Task: estimate the DFT-PBEsol result for Co5Cu (P2/m) ((010) plane strained biaxially by -3%).
Answer: largest Co–ligand distance in the first coordination shell 2.514 angstrom and out-of-plane strain ε⊥ for the (010) orientation 2.502 %

Q: What does MACE-MPA-0 (machine-learned potential) give for BaGa5Ir2 (Immm) (remark: without LO-TO splitting)?
A: The ω_max(Γ) is 312 cm⁻¹.

Q: What does DFT-HSE06 give for AuCuPd2Sn2 (P3m1) (remark: without LO-TO splitting)?
A: The ω_max(Γ) is 172 cm⁻¹.

Task: estimate the PET-OMat-S (machine-learned potential) result for Ba2P2Tl (Cmc21).
Answer: lowest zone-centre optic mode frequency (negative when imaginary) 38.37 cm⁻¹

Q: What does DFT-PBEsol give for InO7Pt2Y (Imma)?
A: The E_f is -1.6 eV/atom.

Q: What does DFT-HSE06 give for Ti3Hf3C4 (P3m1)?
A: The average DOS within approximately ±0.2 eV of the Fermi level is 0.236 states/eV per atom.

Q: What does DFT-HSE06 give for La2ScInO6 (P21/c) (at 6 GPa)?
A: The largest La–ligand distance in the first coordination shell is 2.912 angstrom and the ΔV/V0 is -3.355 %.

Q: What does SOGGA give for Hg5P4Sr (P-3m1)?
A: The average DOS within approximately ±0.2 eV of the Fermi level is 0.241 states/eV per atom.

Q: What does M08-SO give for AuF6Rb2Rh (Fm-3m)?
A: The theoretical lowest direct band-gap energy E_dir is 6.340 eV.

Q: What does DFT-r2SCAN give for Nb5Ti2 (R-3m)?
A: The density ρ is 7.504 g/cm³, the mean nearest-neighbor separation is 2.802 angstrom, the unit-cell parameter a is 4.650 angstrom, the unit-cell parameter c is 19.86 angstrom and the avg. 1NN shell distance (Nb site) is 2.982 angstrom.

Q: What does N12 give for Zr2TeSe (Amm2) (remark: doubtful: it includes the strain energy of another functional's geometry)?
A: The relative energy vs. Pmc21 ordering is -76.66 meV per atom.

Q: What does rev-vdW-DF2 give for Pt2S10Ti2V (P-3m1) (at the lattice parameters of VSn2Pt2S10)?
A: The largest atomic spin magnetic moment is 1.198 Bohr magnetons.